We ran r²SCAN+rVV10 shifted to the HSE06 gap on GaK2CsBr4 (#63) and found that its refractive index in the long-wavelength limit is 1.78, its optical dielectric constant is 3.17, its index of refraction at 589 nm is 1.84, its long-wavelength birefringence is 0.039, its birefringence (λ = 589 nm) is 0.051 and its Abbe number Vd is 17.

When ZnNi2Nb2 (#127) is calculated with r²SCAN, the Drude plasma energy ħΩ_p is 3.38 eV, the Fermi velocity vF (rms) is 2.81 ×10⁵ m/s, the resistivity–mean free path product (ρλ) is 12.6 ×10⁻¹⁶ Ω m², the minimum plasma frequency is 3.25 eV, the maximum plasma frequency is 3.62 eV and the resistivity × MFP along the best axis is 11.3 ×10⁻¹⁶ Ω m².

When Sb4Te3Se3 (Cm) is calculated with r²SCAN+rVV10 shifted to the HSE06 gap, the refractive index at 589 nm for light polarized along c is 4.77, the nb(589 nm) is 4.95 and the index of refraction for 589 nm light polarized perpendicular to the bc-plane is 6.41.

We ran HSE on AuBa2TeSe5 (#36) and found that its theoretical band gap in the presence of spin-orbit coupling is 0.00 eV.

When Lu2Br3 (C2/m) is calculated with r²SCAN+rVV10, the distance between the nearest lutetium and bromine atoms is 2.75 Å.

When W2La2C3 (#12) is calculated with r²SCAN, the imaginary dielectric function ε2 (interband only) at 3 eV is 11 and the imaginary dielectric function ε2 (interband only) at 5 eV is 9.5.

We ran r²SCAN on Pm(SeO3)F (P21/m) and found that its m*h,a is 0.99 m_0, its out-of-plane hole effective mass (⊥ ab) is 3.7 m_0 and its hole effective mass along b is 11 m_0.

When PdNi2Si2 (#12) is calculated with r²SCAN, the cell volume per atom is 12.2 A^3/atom.

When Sn3Ni12W (#123) is calculated with r²SCAN, the average Bader volume of W is 13.5 Å3, the average Bader volume of Ni is 11.6 Å3 and the average Bader volume of Sn is 14.9 Å3.

We ran r²SCAN on Ba3Ga2H6P6O18 (#148) and found that its mean Bader charge on barium atoms is 1.71 e, its mean Bader charge on gallium atoms is 2.14 e, its mean Bader charge on hydrogen atoms is -0.60 e, its mean Bader charge on phosphorus atoms is 3.67 e and its mean Bader charge on oxygen atoms is -1.55 e.

When Cr7V (#139) is calculated with r²SCAN, the vanadium site moment is -1.65 Bohr magnetons.

We ran r²SCAN on SnLa3C (#221) (remark: metallic, and in good metals electrons carry most of the heat) and found that its κe at 300 K (Wiedemann–Franz, PBEsol) is 6.1 W/mK, its K/G is 1.50, its longitudinal acoustic velocity is 4.41 km s⁻¹, its shear wave velocity is 2.62 km s⁻¹, its average sound velocity is 2.90 km s⁻¹, its TD is 283 K and its lower limit of lattice thermal conductivity is 0.58 W/mK.

When AuPtScY (#216) is calculated with r²SCAN, the CIELAB lightness L* is 70, the redness (a*) is 5, the b* value is 23 and the CIELAB chroma is 24.

We ran r²SCAN+rVV10 on NbOI2 (#5) and found that its me*[010] is 0.47 m_0, its electron effective mass along c is 0.80 m_0 and its effective electron mass along a* is 12 m_0.

When VIBr (#11) is calculated with r²SCAN+U+rVV10 shifted to the HSE06 gap, the refractive index at 589 nm nearly normal to the ab plane is 2.06, the refractive index for 589 nm light polarised at an angle of 4° to the a-axis is 2.14 and the nb(589 nm) is 2.14.

We ran r²SCAN on NaKS (#62) and found that its band-gap shift per unit pressure is 160 meV/GPa, its theoretical derivative of the band gap with respect to ln V is -4.39 eV, its theoretical volume deformation potential of the minimum direct band gap is -4.39 eV and its bulk modulus is 27.4 GPa.

When PdMoZr2 (#123) is calculated with r²SCAN, the rigidity modulus is 45.8 GPa, the Young modulus is 125 GPa, the Poisson's ratio is 0.36, the ρ_calc is 8.62 g/cm3, the bulk modulus is 151 GPa and the universal elastic anisotropy (AU) is 0.53.

We ran r²SCAN+U on NaLaCoWO6 (P21) and found that its AFM–PM transition temperature TN is 13 K, its magnetic ordering temperature in the mean-field approximation is 17 K, its Weiss temperature is -14 K, its width of the magnon spectrum is 3.1 meV, its maximum magnon velocity v_max is 1.9 km s⁻¹ and its minimum spin-wave velocity is 1.4 km s⁻¹.

We ran r²SCAN on IrFeZrSc (#216) and found that its imaginary dielectric function ε2 (interband only) at 3 eV is 19 and its imaginary dielectric function ε2 (interband only) at 5 eV is 13.

We ran r²SCAN on Co5Zr4Y (#123) and found that its reflectivity at 450 nm is 51 %, its reflectivity at 550 nm is 48 %, its reflectivity at 633 nm is 45 % and its reflectivity at 650 nm is 45 %.

We ran r²SCAN on Sc3Ag4Al2 (C2/m) and found that its cell volume per atom is 18.9 A^3/atom.

When Pt4IrNi4 (#139) is calculated with r²SCAN, the average Bader volume of Ni is 10.0 Å3, the average Bader volume of Ir is 15.4 Å3 and the average Bader volume of Pt is 16.1 Å3.

When Ba2Ir3Sn5 (Ibam) is calculated with r²SCAN, the barium electric field gradient (Vzz) is 2.93 ×10²¹ V/m², the barium electric field gradient (EFG) asymmetry parameter is 0.31, the Ba quadrupolar coupling magnitude is 16.7 MHz and the highest-frequency Ba NQR line is 8.50 MHz.

We ran r²SCAN+U shifted to the HSE06 gap on Fe3Rb4F12 (#12) and found that its theoretical absorption edge offset above Eg is 2.26 eV, its energy at which direct absorption first reaches 10 per micrometre is 5.57 eV, its direct contribution to the absorption coefficient at 589 nm is 0.00 per μm and its maximum theoretical PV efficiency for a 0.5-micrometer-thick absorber (direct absorption only) is 0.0 %.